Computed values

* amorphous GeS2, reaction S-S + CH3OH → S-OCH3 + H-S of one molecule with one S-S bond, at one 2.05 Å bond picked as typical, with the attacked S bonded to 1 S and 1 Ge, and the leaving S to 1 S and 1 Ge at an angle of 101° to the bond, before the molecule comes: r²SCAN+rVV10 (remark: a learned potential made the glass) net Bader charge of the sulfur atom under attack -0.32 e, Bader charge on the leaving S atom -0.31 e